amorphous In-Zn oxide (In:Zn = 1:3), In atom (bonded to 5 O; 3.41 Å from the defect) at interstitial H (charge -1; as a hydroxyl; nearest metals Zn at 2.5 Å, Zn at 2.6 Å, Zn at 2.7 Å, Zn at 2.7 Å and Zn at 2.8 Å) by r2SCAN meta-GGA (remark: such values missed their lab check, which had only other elements; a learned potential made the glass; it may ionize in a larger cell; metals trap two of the electrons, and in HSE06 such forms are almost never as stable as charge +1; includes a lasting rearrangement of the glass) => QCC C_Q for In-115 238 MHz, quadrupolar asymmetry parameter ηQ 0.37
amorphous oxide with a metal composition of In:Ga:Zn = 3:2:1, In atom (bonded to 5 O; 3.83 Å from the defect) at interstitial H (charge -1; as H on metal; nearest metals Ga at 1.5 Å, In at 2.3 Å, Ga at 3.4 Å, Ga at 3.7 Å and Zn at 3.8 Å) by HSE06 on r2SCAN geometries (remark: such values missed their lab check, which had only other elements; a learned potential made the glass; usually not the lowest form at this charge; includes a lasting rearrangement of the glass) => QCC C_Q for In-115 -221 MHz
non-crystalline In-Ga oxide of metal composition In:Ga = 2:1, In atom (bonded to 5 O; 3.21 Å from the defect) at interstitial H (charge -1; as H on metal; nearest metals Ga at 1.7 Å, In at 1.9 Å, In at 2.9 Å, In at 3.2 Å and Ga at 3.6 Å) by LAK on r2SCAN geometries (remark: such values missed their lab check, which had only other elements; a learned potential made the glass; usually not the lowest form at this charge) => QCC C_Q for In-115 265 MHz
non-crystalline In-Zn oxide of metal composition In:Zn = 1:1, In atom (bonded to 5 O and 1 H; to 6 O without the defect; 2.44 Å from the defect) at an O vacancy with one H 4.2 Å away (charge +1; as H on metal; the missing O was bonded to 3 In and 1 Zn; the metals nearest to the vacant site are In at 2.0 Å, In at 2.3 Å, In at 2.5 Å, Zn at 2.6 Å and Zn at 2.6 Å) by LAK on r2SCAN geometries (remark: such values missed their lab check, which had only other elements; a learned potential made the glass) => QCC C_Q for In-115 -354 MHz
non-crystalline In-Ga oxide of metal composition In:Ga = 1:2, In atom (bonded to 5 O; 2.78 Å from the defect) at an O vacancy holding one H (charge -1; as H on metal; the missing O was bonded to 1 In and 2 Ga; nearest metals Ga at 1.5 Å, In at 1.6 Å, Ga at 2.3 Å, Ga at 3.3 Å and In at 3.4 Å) by LAK on r2SCAN geometries (remark: such values missed their lab check, which had only other elements; a learned potential made the glass; metals trap two of the electrons, and in HSE06 such forms are almost never as stable as charge +1) => QCC C_Q for In-115 -102 MHz
amorphous oxide with a metal composition of In:Ga:Zn = 4:1:1, In atom (bonded to 5 O; 3.09 Å from the defect) at interstitial H (charge +1; as a hydroxyl; nearest metals In at 2.6 Å, In at 2.7 Å, In at 2.7 Å, In at 3.0 Å and In at 3.1 Å) by LAK on r2SCAN geometries (remark: such values missed their lab check, which had only other elements; a learned potential made the glass) => QCC C_Q for In-115 346 MHz
amorphous In-Ga oxide (In:Ga = 3:1), In atom (bonded to 5 O; to 6 O without the defect; 3.38 Å from the defect) at interstitial H (charge -1; as H on metal; nearest metals In at 1.7 Å, In at 2.0 Å, In at 3.0 Å, In at 3.3 Å and In at 3.4 Å) by HSE06 on r2SCAN geometries (remark: such values missed their lab check, which had only other elements; a learned potential made the glass; usually not the lowest form at this charge) => QCC C_Q for In-115 282 MHz
non-crystalline In-Ga oxide of metal composition In:Ga = 1:5, In atom (bonded to 6 O; 3.74 Å from the defect) at an O vacancy holding two H (charge 0; as two H on metals; the missing O was bonded to 1 In and 2 Ga; nearest metals Ga at 2.0 Å, In at 2.0 Å, Ga at 2.4 Å, Ga at 3.0 Å and Ga at 3.2 Å) by LAK on r2SCAN geometries (remark: such values missed their lab check, which had only other elements; a learned potential made the glass; the sign means little, as η is near 1) => QCC C_Q for In-115 223 MHz
non-crystalline In-Zn oxide of metal composition In:Zn = 2:1, In atom (bonded to 5 O; 3.82 Å from the defect) at an O vacancy holding two H (charge 0; as two H on metals; the missing O was bonded to 4 In; nearest metals In at 1.7 Å, In at 2.4 Å, In at 2.4 Å, In at 2.8 Å and Zn at 3.7 Å) by r2SCAN meta-GGA (remark: such values missed their lab check, which had only other elements; a learned potential made the glass; includes a lasting rearrangement of the glass) => QCC C_Q for In-115 -196 MHz, quadrupolar asymmetry parameter ηQ 0.44
amorphous In-Ga-Zn oxide (In:Ga:Zn = 3:1:1), In atom (bonded to 5 O; 3.75 Å from the defect) at interstitial H (charge -1; as H on metal; nearest metals Ga at 1.8 Å, In at 1.9 Å, Zn at 3.0 Å, In at 3.4 Å and In at 3.4 Å) by HSE06 on r2SCAN geometries (remark: such values missed their lab check, which had only other elements; a learned potential made the glass; usually not the lowest form at this charge) => QCC C_Q for In-115 -233 MHz
amorphous In-Ga oxide (In:Ga = 1:1), In atom (bonded to 6 O; 3.56 Å from the defect) at an O vacancy holding one H (charge -1; as H on metal; the missing O was bonded to 1 In and 3 Ga; nearest metals In at 1.5 Å, Ga at 1.7 Å, Ga at 2.1 Å, Ga at 2.7 Å and Ga at 3.0 Å) by HSE06 on r2SCAN geometries (remark: such values missed their lab check, which had only other elements; a learned potential made the glass; metals trap two of the electrons, and in HSE06 such forms are almost never as stable as charge +1; includes a lasting rearrangement of the glass) => QCC C_Q for In-115 181 MHz
In2O3 in the amorphous state, In atom (bonded to 4 O at 1.99 to 2.15 Å), non-defective cell, melt-quench realization 7 by r2SCAN with semicore states (remark: such values missed their lab check, which had only other elements; a learned potential made the glass) => QCC C_Q for In-115 323 MHz
non-crystalline In-Zn oxide of metal composition In:Zn = 1:5, In atom (bonded to 5 O; 3.69 Å from the defect) at an O vacancy holding one H (charge +1; as H on metal; the missing O was bonded to 4 Zn; nearest metals Zn at 1.9 Å, Zn at 2.0 Å, Zn at 2.1 Å, Zn at 2.1 Å and Zn at 3.5 Å) by r2SCAN meta-GGA (remark: such values missed their lab check, which had only other elements; a learned potential made the glass) => QCC C_Q for In-115 237 MHz, quadrupolar asymmetry parameter ηQ 0.63
a-InGaZnO4 cooled at a rate of 3 × 10¹² K/s, In atom (bonded to 5 O; to 4 O without the defect; 3.42 Å from the defect) at an O vacancy (charge +2; the missing O was bonded to 2 Ga and 2 Zn; nearest metals Ga at 2.1 Å, Zn at 2.2 Å, Zn at 2.3 Å, Ga at 2.4 Å and In at 3.4 Å) by r2SCAN meta-GGA (remark: such values missed their lab check, which had only other elements; a learned potential made the glass) => QCC C_Q for In-115 -252 MHz, quadrupolar asymmetry parameter ηQ 0.80
amorphous oxide with a metal composition of In:Ga:Zn = 5:1:6, In atom (bonded to 5 O; 3.81 Å from the defect) at an O vacancy holding two H (charge +2; as one H on metal and a hydroxyl; the missing O was bonded to 2 In and 1 Ga; nearest metals Ga at 1.8 Å, In at 2.3 Å, In at 2.4 Å, Zn at 3.4 Å and Zn at 3.7 Å) by HSE06 on r2SCAN geometries (remark: such values missed their lab check, which had only other elements; a learned potential made the glass) => QCC C_Q for In-115 339 MHz
non-crystalline In-Zn oxide of metal composition In:Zn = 1:2, In atom (bonded to 6 O; 2.58 Å from the defect) at interstitial H (charge +1; as a hydroxyl; nearest metals Zn at 2.5 Å, In at 2.6 Å, Zn at 2.6 Å, Zn at 2.6 Å and In at 3.0 Å) by LAK on r2SCAN geometries (remark: such values missed their lab check, which had only other elements; a learned potential made the glass; includes a lasting rearrangement of the glass) => QCC C_Q for In-115 -256 MHz
non-crystalline In-Zn oxide of metal composition In:Zn = 5:1, In atom (bonded to 6 O at 2.05 to 2.34 Å), non-defective cell, melt-quench realization 5 by r2SCAN with semicore states (remark: such values missed their lab check, which had only other elements; a learned potential made the glass) => QCC C_Q for In-115 279 MHz
amorphous oxide with a metal composition of In:Ga:Zn = 5:1:3, In atom (bonded to 6 O; 2.97 Å from the defect) at interstitial H (charge +1; as a hydroxyl; nearest metals Zn at 2.4 Å, Ga at 2.4 Å, In at 2.4 Å, In at 2.5 Å and Zn at 2.6 Å) by LAK on r2SCAN geometries (remark: such values missed their lab check, which had only other elements; a learned potential made the glass) => QCC C_Q for In-115 -155 MHz
amorphous oxide with a metal composition of In:Ga:Zn = 1:4:1, In atom (bonded to 5 O; 3.60 Å from the defect) at interstitial H (charge -1; as H on metal; nearest metals Ga at 1.8 Å, In at 1.9 Å, Ga at 2.2 Å, Ga at 3.2 Å and Ga at 3.3 Å) by r2SCAN meta-GGA (remark: such values missed their lab check, which had only other elements; a learned potential made the glass; usually not the lowest form at this charge; includes a lasting rearrangement of the glass) => QCC C_Q for In-115 -222 MHz, quadrupolar asymmetry parameter ηQ 0.62
amorphous oxide with a metal composition of In:Ga:Zn = 2:1:2, In atom (bonded to 5 O; 2.57 Å from the defect) at an O vacancy holding two H (charge +2; as one H on metal and a hydroxyl; the missing O was bonded to 3 In and 1 Zn; nearest metals Zn at 1.9 Å, In at 2.1 Å, In at 2.2 Å, Ga at 3.7 Å and In at 3.8 Å) by LAK on r2SCAN geometries (remark: such values missed their lab check, which had only other elements; a learned potential made the glass) => QCC C_Q for In-115 -191 MHz
amorphous oxide with a metal composition of In:Ga:Zn = 2:3:1, In atom (bonded to 4 O and 1 H; to 5 O without the defect; 1.96 Å from the defect) at interstitial H (charge -1; as H on metal; nearest metals Ga at 1.6 Å, In at 2.0 Å, Zn at 3.0 Å, Ga at 3.1 Å and In at 3.5 Å) by HSE06 on r2SCAN geometries (remark: such values missed their lab check, which had only other elements; a learned potential made the glass; usually not the lowest form at this charge; includes a lasting rearrangement of the glass) => QCC C_Q for In-115 266 MHz
amorphous oxide with a metal composition of In:Ga:Zn = 1:1:2, In atom (bonded to 5 O; 3.83 Å from the defect) at an O vacancy (charge +2; the missing O was bonded to 1 Ga and 3 Zn; nearest metals Zn at 1.7 Å, Zn at 2.4 Å, Ga at 2.4 Å, Zn at 3.0 Å and Ga at 3.3 Å) by LAK on r2SCAN geometries (remark: such values missed their lab check, which had only other elements; a learned potential made the glass; includes a lasting rearrangement of the glass) => QCC C_Q for In-115 301 MHz
amorphous oxide with a metal composition of In:Ga:Zn = 2:1:1, In atom (bonded to 6 O; 3.79 Å from the defect) at an O vacancy with one H 2.6 Å away (charge -1; as H on metal; the missing O was bonded to 1 In, 1 Ga and 2 Zn; the metals nearest to the vacant site are Ga at 1.6 Å, In at 1.7 Å, Zn at 2.2 Å, Zn at 2.3 Å and Zn at 3.6 Å) by HSE06 on r2SCAN geometries (remark: such values missed their lab check, which had only other elements; a learned potential made the glass; metals trap two of the electrons, and in HSE06 such forms are almost never as stable as charge +1) => QCC C_Q for In-115 -165 MHz